HSE06 with spin-orbit coupling where it matters, over all directions run on Hf3SnO8 (P2, no. 3) finished: electron effective mass m* = 1.06 m0
r2SCAN, without spin-orbit coupling, over all directions run on CuAuAl2O4 (P-6m2, no. 187) finished: electron effective mass m* = 0.78 m0
r2SCAN+rVV10, without spin-orbit coupling, over all directions run on bismuth triazide (Bi(N3)3) (P-1, no. 2) finished: electron effective mass m* = 1.21 m0
r2SCAN, without spin-orbit coupling, over all directions run on Ca2Cu2HfS5 (C2/m, no. 12) finished: electron effective mass m* = 0.49 m0
r2SCAN, without spin-orbit coupling, over all directions run on Cu4CdZnSi2S8 (P-42m) finished: electron effective mass m* = 0.25 m0
r2SCAN+rVV10 run on 3R-copper aluminum oxide finished: electron effective mass m* = 0.75 m0
HSE06 with spin-orbit coupling where it matters, over all directions run on Cu2CdSiO4 (I-4, no. 82) finished: electron effective mass m* = 0.44 m0
r2SCAN, without spin-orbit coupling, over all directions run on lead tetragermanate (PbGe4O9) (C2, no. 5) finished: electron effective mass m* = 2.18 m0
r2SCAN+rVV10 run on perovskite barium stannate finished: electron effective mass m* = 0.20 m0; vs measured: BaSnO3 (cubic perovskite, Pm-3m): electron mass = 0.19 m_e (film, 1.6e+19 carriers per cm³, n-type doped)
r2SCAN, over all directions run on In4Sb2S9 (P2_1/m, no. 11) finished: electron effective mass m* = 0.49 m0
HSE06 with spin-orbit coupling where it matters, over all directions run on wurtzite BeO (P63mc) finished: electron effective mass m* = 0.59 m0
r2SCAN, without spin-orbit coupling, over all directions run on calcite-type gallium borate finished: electron effective mass m* = 0.59 m0
HSE06 with spin-orbit coupling where it matters, over all directions run on Mg2TeO5 (C2/c, no. 15) finished: electron effective mass m* = 0.46 m0
r2SCAN, without spin-orbit coupling, over all directions run on CaB2C6 (Fmm2, no. 42) finished: electron effective mass m* = 0.33 m0
HSE06 with spin-orbit coupling where it matters, over all directions run on magnesium zirconate (MgZrO3) (R3c, no. 161), carriers: electrons finished: electron effective mass m* = 1.99 m0
r2SCAN+rVV10 run on ordered Ga1.5Al0.5O3 (R-3, no. 148) finished: electron effective mass m* = 0.30 m0
HSE06 with spin-orbit coupling where it matters, over all directions run on lead zirconate (PbZrO3) (Amm2, no. 38) finished: electron effective mass m* = 0.41 m0
HSE06 with spin-orbit coupling where it matters, over all directions run on ordered Ga0.5Al0.5N (P3m1, no. 156) finished: electron effective mass m* = 0.26 m0
r²SCAN run on BaZnBe2O4 (P-62c, no. 190) finished: electron effective mass m* = 0.59 m0
r2SCAN+rVV10 run on CaAs2O6 (P-31m, no. 162) finished: electron effective mass m* = 0.49 m0
r2SCAN+rVV10 run on ZnBe2Se3 (Fdd2, no. 43) finished: electron effective mass m* = 0.38 m0
r²SCAN run on beta-mercury tetraborate finished: electron effective mass m* = 0.78 m0
HSE06 with spin-orbit coupling where it matters, over all directions run on Mg3WN4 (Pmn21) finished: electron effective mass m* = 1.76 m0
HSE06 with spin-orbit coupling where it matters, over all directions run on spinel ZnIn2O4 (Fd-3m) finished: electron effective mass m* = 0.24 m0